Computed values

| Formula | System | Method | Remark | E_sol relative to monoclinic TaON (taken up) and monoclinic HfO₂ (given off) [eV per Ta] | Absolute change in vacuum-level offset upon doping [eV] |
|---|---|---|---|---|---|
| a free-standing (101) film of 6 cation layers cut from tetragonal (P42/nmc) Hf0.5Zr0.5O2 | indexed on a 3.6 × 3.6 × 5.2 Å cell, Hf and Zr in alternate planes, bare, doped with 1 Ta for Hf and 1 N for O per 45 Å² cell, dopants in the middle layers | PBEsol on r2SCAN+rVV10 geometries | not checked against measurements; the doped film is only metastable | 0.588 | 0.00 |